Calculated properties

With r2SCAN, we obtain for LaPtSb [F-43m] a largest longitudinal piezoelectric stress coefficient of 0.25 C/m², a largest longitudinal piezoelectric strain coefficient of 7.2 pC/N, a largest longitudinal piezoelectric voltage coefficient of 38.0 mV m/N, a largest piezoelectric shear coefficient of 12.5 pC/N, a hydrostatic piezoelectric coefficient of 0.0 pC/N and a largest coupling of a longitudinal thickness vibration of 0.3 %.